[B3LYP-D4/C-PCM with 12 explicit outer waters] monocation [Co(C2H3O2)(OH)(H2O)4]⁺ in water solution, octahedral, singlet, ligand bound by 1 carboxyl O; ligand, in any protonation state: acetate: mean Co–O_carboxyl distance = 1.901 Å, Co–O(H) bond length (avg.) = 1.875 Å, d_avg(Co–OH₂) = 1.943 Å, number of H-bonds donated to outer-shell waters = 8, number of hydrogen bonds accepted from outer-sphere water molecules = 4